Calculated properties

Compound	Case	Functional	Remark	O 1s BE (vs. E$_{vac}$ of the adsorbate-free surface, one-point calibration to experiment) [eV]	O 1s binding energy shift relative to the substrate peak [eV]
dried amorphous SiO2, with strained, exposed Si and 1.4 free OH per nm²	O atom (in C2F3O2; bonded to C) of reacted CF3COOH (split into C2F3O2 (on Si) and H (on O)), coverage 0.69 per nm²	HSE06 ΔSCF on r2SCAN+rVV10 geometries	its lab check passed, but had no case like this; one small patch, and a learned potential made the glass; the surface is metastable, as it has a lower form; other products may be lower	538.88	0.72